Relaxed structures from a DFT study of In on Al's site at the perfect basal screw dislocation in AlN (P63mc)

They can include metastable forms and reference structures, such as a clean host or a free molecule. Learned potentials proposed many of the starting structures, and made any amorphous part.

The defect in the dipole's cell (Al287InN288, charge +2), relaxed in r2SCAN:
576
Lattice="16.2484 -14.9327 1.5532 16.1962 14.9327 -1.5536 0 0 12.4276" pbc="T T T"
N 22.728 7.176 -0.647
Al 10.133 7.762 -0.609
Al 20.931 7.77 -0.477
N 20.938 9.667 -0.454
Al 11.945 10.222 -0.455
N 20.931 4.703 -0.376
Al 11.946 5.281 -0.393
N 11.928 7.177 -0.445
N 17.33 7.177 -0.368
Al 15.536 7.763 -0.363
N 15.537 9.657 -0.362
Al 17.33 10.25 -0.356
N 15.54 4.685 -0.285
Al 17.332 5.283 -0.296
N 17.326 12.147 -0.284
Al 15.536 12.732 -0.261
N 11.93 2.189 -0.165
Al 20.897 2.808 -0.238
N 17.32 2.195 -0.126
Al 15.533 2.789 -0.136
N 15.554 -0.298 0.114
N 20.915 -0.312 0.143
Al 17.338 0.297 0.082
Al 11.963 0.288 0.162
Al 22.664 0.318 0.174
N 3.777 2.198 0.184
Al 29.062 2.794 0.197
Al 15.557 -2.196 0.262
N 11.96 -2.792 0.361
Al 20.939 -2.211 0.356
N 10.198 -0.303 0.356
N 25.397 2.166 0.376
N 22.728 -2.804 0.547
Al 10.176 -2.196 0.513
Al 7.434 2.787 0.502
N 10.161 -5.261 0.634
Al 22.746 -4.697 0.597
N 7.442 4.681 0.573
Al 25.439 5.29 0.619
N 26.384 -5.266 0.921
Al 6.532 -4.67 0.937
Al 9.224 5.274 0.941
N 9.215 7.174 0.929
Al 23.639 7.774 0.881
N 6.521 -2.769 0.967
Al 26.409 -2.262 1.001
N 26.475 -0.391 1.047
Al 23.65 2.794 1.027
N 23.659 4.687 0.978
N 20.026 7.184 1.094
Al 12.843 7.757 1.118
N 12.845 9.648 1.108
Al 20.025 10.252 1.117
N 28.197 -2.822 1.196
Al 4.727 -2.201 1.177
N 9.179 2.177 1.227
N 12.848 4.686 1.188
Al 20.023 5.292 1.179
N 14.635 7.172 1.191
Al 18.229 7.768 1.177
N 18.232 9.663 1.189
Al 14.639 10.243 1.192
Al 6.476 0.32 1.306
N 18.234 4.692 1.265
Al 14.644 5.277 1.253
N 14.636 12.141 1.276
Al 18.226 12.736 1.277
N 4.719 -0.303 1.378
N 31.78 -0.301 1.445
Al 28.2 0.282 1.389
N 14.629 2.193 1.435
N 20.005 2.195 1.362
Al 12.847 2.793 1.373
Al 18.218 2.795 1.404
Al 1.122 0.297 1.467
N 14.65 -12.74 1.682
Al 18.242 -12.137 1.703
N 12.872 -0.301 1.73
N 18.238 -0.3 1.661
Al 14.654 0.293 1.651
Al 20.013 0.303 1.658
N 28.137 2.182 1.741
N 18.257 -10.24 1.844
N 14.658 -2.788 1.833
Al 18.247 -2.199 1.823
N 23.553 -0.353 1.834
Al 4.679 2.805 1.778
N 12.87 -10.246 1.934
Al 14.665 -9.651 1.862
Al 20.047 -9.645 1.926
N 14.655 -7.756 1.921
Al 18.251 -7.166 1.929
N 18.254 -5.271 1.916
Al 14.66 -4.683 1.918
N 20.04 -2.79 1.916
Al 12.869 -2.198 1.886
Al 9.214 0.264 1.909
N 6.441 2.176 1.929
Al 26.386 2.84 1.911
N 20.048 -7.752 2.011
Al 12.864 -7.162 1.996
N 12.864 -5.27 2.006
Al 20.047 -4.688 1.982
N 9.235 -2.769 2.11
Al 23.639 -2.237 2.111
N 26.377 4.71 2.127
Al 6.504 5.27 2.115
N 9.238 -7.749 2.184
Al 23.668 -7.17 2.223
N 23.676 -5.26 2.186
Al 9.245 -4.675 2.203
N 7.453 -5.257 2.466
Al 25.468 -4.68 2.46
N 25.456 -2.751 2.549
Al 7.448 -2.19 2.51
N 10.155 4.68 2.541
Al 22.725 5.284 2.543
N 22.728 7.18 2.459
Al 10.134 7.764 2.497
Al 20.932 7.771 2.63
N 3.821 -2.784 2.73
N 7.5 -0.289 2.718
N 22.684 2.175 2.729
N 20.935 4.701 2.731
Al 11.946 5.282 2.714
N 11.927 7.177 2.663
N 17.33 7.177 2.739
Al 15.537 7.763 2.744
N 15.537 9.658 2.744
N 20.938 9.668 2.653
Al 11.944 10.23 2.653
Al 29.096 -2.209 2.778
In 25.395 0.274 2.784
Al 10.163 2.798 2.769
N 15.541 4.686 2.822
Al 17.333 5.283 2.811
Al 17.331 10.251 2.751
N 17.327 12.147 2.822
Al 15.537 12.734 2.847
N 29.085 -0.305 2.946
N 11.93 2.189 2.941
Al 20.908 2.806 2.873
N 2.026 -0.298 2.993
Al 3.805 0.306 2.979
Al 30.878 0.292 3.014
N 17.321 2.195 2.981
Al 15.534 2.79 2.971
N 17.342 -12.737 3.233
N 15.555 -0.298 3.222
Al 17.339 0.298 3.192
Al 15.556 -12.142 3.251
N 20.907 -0.308 3.269
Al 11.962 0.288 3.268
Al 22.643 0.325 3.309
N 3.777 2.198 3.29
Al 29.064 2.802 3.306
N 15.562 -10.245 3.4
Al 17.355 -9.649 3.404
N 17.349 -2.786 3.387
Al 15.558 -2.196 3.369
N 20.959 -10.231 3.478
Al 11.974 -9.634 3.512
N 17.352 -7.755 3.475
Al 15.558 -7.165 3.473
N 15.559 -5.271 3.472
Al 17.353 -4.682 3.461
N 11.96 -2.792 3.468
Al 20.937 -2.207 3.472
N 10.198 -0.303 3.463
N 25.42 2.348 3.529
N 11.954 -7.743 3.559
Al 20.955 -7.17 3.58
N 20.961 -5.271 3.554
Al 11.96 -4.687 3.567
Al 10.175 -2.196 3.62
Al 7.433 2.787 3.607
Al 10.156 -7.162 3.723
N 10.161 -5.262 3.742
Al 22.75 -4.682 3.717
N 22.736 -2.777 3.679
N 7.442 4.681 3.679
Al 25.445 5.278 3.739
N 22.754 -7.762 3.752
N 26.386 -5.263 4.027
Al 6.532 -4.67 4.045
Al 9.224 5.274 4.048
N 9.215 7.173 4.034
Al 23.642 7.77 3.99
N 6.521 -2.769 4.074
N 23.651 4.709 4.093
Al 26.421 -2.227 4.172
Al 23.64 2.82 4.177
N 20.026 7.185 4.2
Al 12.842 7.76 4.225
N 12.844 9.653 4.214
Al 20.025 10.253 4.224
N 28.197 -2.807 4.308
Al 4.727 -2.201 4.284
N 9.179 2.176 4.334
N 12.848 4.686 4.294
Al 20.024 5.292 4.286
N 14.634 7.173 4.297
Al 18.23 7.768 4.284
N 18.232 9.663 4.296
Al 14.64 10.243 4.3
Al 6.476 0.32 4.412
N 18.235 4.694 4.372
Al 14.644 5.279 4.359
N 14.641 12.139 4.384
Al 18.227 12.736 4.384
N 4.719 -0.303 4.484
N 26.511 -0.335 4.501
N 31.78 -0.298 4.55
N 14.629 2.193 4.541
N 20.004 2.199 4.47
Al 12.847 2.793 4.479
Al 18.218 2.797 4.51
Al 1.123 0.298 4.572
Al 28.249 0.31 4.555
N 14.648 -12.74 4.788
Al 18.242 -12.137 4.809
N 12.872 -0.302 4.836
N 18.24 -0.298 4.773
Al 14.654 0.293 4.759
Al 20.012 0.31 4.781
N 18.257 -10.239 4.949
N 14.658 -2.788 4.94
Al 18.246 -2.198 4.933
N 28.166 2.204 4.86
Al 4.679 2.804 4.884
N 12.869 -10.239 5.038
Al 14.666 -9.649 4.969
Al 20.047 -9.643 5.032
N 14.656 -7.754 5.028
Al 18.252 -7.166 5.036
N 18.255 -5.271 5.023
Al 14.66 -4.683 5.025
N 20.039 -2.788 5.028
Al 12.869 -2.199 4.993
N 23.741 -0.282 5.005
Al 9.214 0.264 5.015
N 6.44 2.176 5.035
N 20.049 -7.75 5.117
Al 12.865 -7.16 5.105
N 12.865 -5.268 5.113
Al 20.048 -4.686 5.091
Al 26.403 2.835 5.08
N 9.235 -2.769 5.217
Al 23.673 -2.192 5.24
Al 6.503 5.268 5.221
N 9.241 -7.754 5.294
Al 23.668 -7.172 5.33
N 23.676 -5.266 5.294
Al 9.245 -4.675 5.31
N 26.381 4.711 5.259
N 7.454 -5.258 5.574
Al 25.468 -4.69 5.569
Al 7.448 -2.19 5.616
N 10.155 4.679 5.647
N 22.728 7.184 5.57
Al 10.134 7.76 5.605
N 25.455 -2.778 5.666
Al 22.723 5.289 5.659
Al 20.93 7.772 5.738
N 3.822 -2.784 5.837
N 7.499 -0.289 5.825
N 22.667 2.185 5.832
N 20.933 4.706 5.841
Al 11.946 5.281 5.82
N 11.928 7.175 5.769
N 17.33 7.177 5.845
N 20.937 9.669 5.76
Al 11.939 10.235 5.76
Al 29.104 -2.203 5.896
Al 10.163 2.797 5.875
N 15.54 4.686 5.928
Al 17.332 5.283 5.918
Al 15.536 7.764 5.851
N 15.538 9.657 5.852
Al 17.332 10.25 5.858
N 17.329 12.146 5.93
Al 25.438 0.288 5.966
N 11.93 2.188 6.047
Al 20.902 2.811 5.985
Al 15.54 12.733 5.956
N 2.026 -0.297 6.1
N 29.128 -0.307 6.079
Al 3.805 0.306 6.086
Al 30.901 0.296 6.134
N 17.32 2.196 6.087
Al 15.533 2.79 6.077
N 17.344 -12.736 6.339
N 15.555 -0.298 6.33
Al 17.338 0.299 6.301
Al 15.558 -12.14 6.358
N 20.943 -0.303 6.37
Al 11.962 0.288 6.375
Al 22.696 0.327 6.421
N 3.777 2.197 6.397
Al 29.08 2.802 6.425
N 15.563 -10.244 6.505
Al 17.356 -9.649 6.511
N 17.348 -2.786 6.495
Al 15.557 -2.196 6.477
N 20.958 -10.232 6.584
Al 11.976 -9.636 6.625
N 17.353 -7.755 6.582
Al 15.559 -7.165 6.581
N 15.559 -5.271 6.579
Al 17.353 -4.682 6.568
N 11.96 -2.792 6.575
Al 20.948 -2.204 6.578
N 10.197 -0.303 6.57
N 25.408 2.183 6.595
N 11.955 -7.744 6.667
Al 20.957 -7.169 6.687
N 20.963 -5.27 6.661
Al 11.96 -4.688 6.675
Al 10.175 -2.197 6.727
Al 7.433 2.785 6.713
Al 10.157 -7.163 6.831
N 10.161 -5.262 6.849
Al 22.753 -4.676 6.822
N 22.743 -2.773 6.78
N 7.442 4.678 6.785
N 22.754 -7.765 6.858
Al 25.445 5.29 6.85
N 26.387 -5.273 7.133
N 9.214 7.168 7.14
Al 23.641 7.775 7.099
Al 6.532 -4.67 7.151
N 6.521 -2.769 7.181
N 23.661 4.691 7.196
Al 9.223 5.271 7.154
Al 26.41 -2.202 7.268
Al 23.655 2.796 7.268
N 20.025 7.186 7.308
Al 12.841 7.76 7.33
N 12.843 9.652 7.319
Al 20.026 10.252 7.331
N 28.189 -2.803 7.413
Al 4.728 -2.201 7.391
N 9.18 2.175 7.44
N 12.848 4.684 7.4
Al 20.021 5.294 7.394
N 14.634 7.173 7.404
Al 18.229 7.769 7.391
N 18.233 9.663 7.403
Al 14.638 10.243 7.406
N 26.443 -0.317 7.463
Al 6.476 0.319 7.52
N 18.233 4.694 7.479
Al 14.643 5.278 7.466
N 14.637 12.139 7.49
Al 18.228 12.735 7.492
N 4.719 -0.303 7.592
Al 28.201 0.291 7.638
N 14.628 2.193 7.648
N 19.999 2.198 7.575
Al 12.846 2.792 7.586
Al 18.216 2.796 7.617
N 31.793 -0.301 7.666
Al 1.129 0.298 7.683
N 14.664 -12.737 7.9
Al 18.242 -12.137 7.916
N 12.871 -0.302 7.943
N 18.247 -0.298 7.876
Al 14.652 0.293 7.865
Al 20.026 0.307 7.879
N 14.657 -2.789 8.047
Al 18.249 -2.198 8.038
N 28.153 2.193 7.958
Al 4.679 2.804 7.991
N 18.257 -10.24 8.056
Al 14.67 -9.648 8.078
Al 20.047 -9.644 8.138
N 14.658 -7.754 8.135
Al 18.253 -7.166 8.143
N 18.256 -5.271 8.129
Al 14.66 -4.684 8.132
N 20.042 -2.788 8.13
Al 12.868 -2.199 8.1
N 23.734 -0.289 8.113
Al 9.214 0.263 8.123
N 6.441 2.176 8.143
N 12.877 -10.239 8.15
N 20.049 -7.752 8.223
Al 12.865 -7.163 8.214
N 12.864 -5.27 8.221
Al 20.049 -4.686 8.196
Al 26.381 2.803 8.153
N 9.235 -2.769 8.324
Al 23.675 -2.196 8.344
Al 6.503 5.266 8.327
N 9.239 -7.747 8.403
Al 23.667 -7.174 8.436
N 23.675 -5.27 8.397
Al 9.246 -4.675 8.418
N 26.376 4.686 8.354
N 7.453 -5.255 8.682
Al 25.468 -4.689 8.67
Al 7.448 -2.191 8.724
N 22.728 7.177 8.675
Al 10.135 7.756 8.709
N 25.455 -2.786 8.761
N 10.155 4.678 8.755
Al 22.725 5.28 8.759
Al 20.931 7.771 8.845
N 3.823 -2.785 8.944
N 7.499 -0.29 8.932
N 22.662 2.178 8.928
N 20.932 4.704 8.946
Al 11.947 5.279 8.927
N 11.929 7.172 8.875
N 20.938 9.668 8.867
Al 11.938 10.231 8.865
Al 29.098 -2.205 8.998
Al 25.441 0.27 8.991
Al 10.163 2.797 8.983
N 15.539 4.686 9.035
Al 17.331 5.283 9.024
N 17.33 7.177 8.952
Al 15.536 7.763 8.958
N 15.537 9.657 8.958
Al 17.331 10.25 8.965
N 17.328 12.146 9.036
Al 20.9 2.808 9.087
Al 15.538 12.733 9.06
N 2.03 -0.298 9.21
N 29.109 -0.308 9.167
Al 3.808 0.306 9.194
Al 30.886 0.293 9.234
N 11.93 2.188 9.155
N 17.318 2.195 9.193
Al 15.532 2.79 9.184
N 17.349 -12.736 9.448
N 15.554 -0.299 9.435
Al 17.339 0.297 9.403
Al 15.563 -12.14 9.469
N 20.941 -0.306 9.475
Al 11.962 0.288 9.482
Al 22.697 0.322 9.521
N 3.779 2.198 9.505
Al 29.067 2.794 9.525
N 15.566 -10.244 9.615
Al 17.357 -9.649 9.619
N 17.348 -2.787 9.599
Al 15.557 -2.197 9.582
N 20.958 -10.233 9.691
Al 11.97 -9.645 9.73
N 17.353 -7.755 9.689
Al 15.559 -7.166 9.688
N 15.559 -5.272 9.686
Al 17.353 -4.683 9.674
N 11.96 -2.792 9.682
Al 20.947 -2.206 9.682
N 10.198 -0.303 9.677
N 25.398 2.174 9.688
N 11.952 -7.75 9.774
Al 20.956 -7.172 9.792
N 20.962 -5.274 9.766
Al 11.96 -4.687 9.782
Al 10.176 -2.197 9.834
Al 7.433 2.786 9.822
Al 10.158 -7.16 9.939
Al 22.751 -4.682 9.924
N 22.74 -2.78 9.882
N 7.442 4.681 9.894
Al 25.444 5.28 9.948
N 22.753 -7.769 9.963
N 10.161 -5.261 9.957
N 26.387 -5.28 10.236
N 9.216 7.17 10.249
Al 23.641 7.771 10.203
Al 6.532 -4.67 10.259
N 6.521 -2.769 10.289
N 23.659 4.686 10.3
Al 9.225 5.271 10.262
Al 26.402 -2.215 10.355
Al 23.652 2.793 10.357
N 20.025 7.185 10.414
Al 12.842 7.756 10.436
N 12.844 9.647 10.424
Al 20.025 10.252 10.438
N 28.186 -2.808 10.518
Al 4.728 -2.201 10.498
N 26.432 -0.327 10.505
N 9.18 2.176 10.548
N 12.848 4.685 10.508
Al 20.021 5.293 10.499
N 14.634 7.172 10.512
Al 18.229 7.768 10.498
N 18.232 9.663 10.51
Al 14.639 10.241 10.512
Al 6.476 0.32 10.628
N 18.232 4.693 10.585
Al 14.644 5.278 10.574
N 14.639 12.137 10.596
Al 18.227 12.735 10.599
N 4.72 -0.303 10.7
Al 28.188 0.282 10.727
N 19.996 2.197 10.679
Al 12.847 2.793 10.694
Al 18.214 2.796 10.722
N 31.787 -0.301 10.766
Al 1.126 0.298 10.788
N 14.629 2.193 10.755
N 14.655 -12.739 11.004
Al 18.244 -12.137 11.025
N 12.872 -0.301 11.05
N 18.239 -0.3 10.979
Al 14.654 0.293 10.972
Al 20.015 0.305 10.976
Al 18.247 -2.2 11.143
N 28.144 2.184 11.063
Al 4.679 2.805 11.099
N 18.258 -10.24 11.165
Al 14.666 -9.651 11.184
Al 20.047 -9.645 11.245
N 14.656 -7.756 11.242
Al 18.252 -7.167 11.25
N 18.253 -5.273 11.236
Al 14.66 -4.684 11.239
N 14.657 -2.789 11.153
N 20.037 -2.794 11.233
Al 12.869 -2.198 11.207
N 23.719 -0.3 11.214
Al 9.215 0.264 11.23
Al 26.373 2.8 11.247
N 12.872 -10.245 11.257
N 20.048 -7.753 11.33
Al 12.863 -7.165 11.319
N 12.864 -5.272 11.328
Al 20.047 -4.69 11.301
N 6.441 2.176 11.25
N 9.235 -2.768 11.431
Al 23.668 -2.207 11.444
Al 6.504 5.269 11.437
N 9.24 -7.754 11.507
Al 23.666 -7.181 11.54
N 23.672 -5.281 11.5
Al 9.245 -4.674 11.524
N 26.372 4.682 11.457
N 7.454 -5.258 11.788
Al 25.463 -4.701 11.768
Al 7.449 -2.19 11.831
N 25.446 -2.805 11.851
N 10.155 4.679 11.862
Al 22.724 5.278 11.863
N 7.5 -0.289 12.04
Al 25.429 0.262 12.021
N 22.657 2.176 12.03
N 3.822 -2.785 12.051
Al 29.099 -2.213 12.099
Al 10.163 2.798 12.09
N 2.026 -0.298 12.316
N 29.11 -0.314 12.257
Al 3.805 0.306 12.301
Al 30.887 0.293 12.335
N 17.345 -12.737 12.554
Al 15.558 -12.141 12.573
N 15.564 -10.245 12.721
Al 17.356 -9.65 12.726
N 17.349 -2.787 12.706
N 20.958 -10.231 12.799
Al 11.967 -9.647 12.835
N 17.352 -7.755 12.796
Al 15.558 -7.166 12.794
N 15.559 -5.272 12.793
Al 17.353 -4.683 12.781
N 11.951 -7.752 12.881
Al 20.954 -7.175 12.9
N 20.956 -5.279 12.874
Al 11.96 -4.687 12.887
Al 10.157 -7.16 13.042
N 22.754 -7.764 13.074
